Simulation summary

When CsK₂BiF₆ [R3, rhombohedral] is calculated with GW (G0W0 from r2SCAN), the calculated bandgap is 7.77 eV. When AuAg₅ [P4/mmm, tetragonal] is calculated with PBEsol, the calculated bandgap is 0.00 eV. We ran HSE06 on Mg2IrCu3 [R-3m] and found that its calculated bandgap is 0.00 eV. We ran PBE0 on In₆WO₁₂ [R3̄, rhombohedral] and found that its calculated bandgap is 4.42 eV. When Pb₃Zn₂Te₅ [I4̄m2, tetragonal] is calculated with HSE06, the calculated bandgap is 0.79 eV. When Al₃InN₄ [P4̄3m, cubic] is calculated with PBEsol, the calculated bandgap is 2.46 eV. We ran optB88-vdW on Ta2MoNi [P4/mmm] and found that its calculated bandgap is 0.00 eV. When In5AlN6 [P31m] is calculated with GW (G0W0 from HSE06), the calculated bandgap is 1.28 eV. We ran vdW-DF on PbMgO₂ [Pnma, orthorhombic] (at 8 GPa) (remark: doubtful: it relaxed to a cell whose proportions differ from the given one's by over 8%) and found that its calculated bandgap is 1.94 eV. We ran GW (G0W0 from HSE06) on Sr₂Ca₂Bi₂S [I4/mmm, tetragonal] and found that its calculated bandgap is 1.41 eV. We ran HSE06 on YTiIr2 [P4/mmm] and found that its calculated bandgap is 0.00 eV. We ran HISS on Sc₄CSeS₂ [P2/m, monoclinic] and found that its calculated bandgap is 0.00 eV.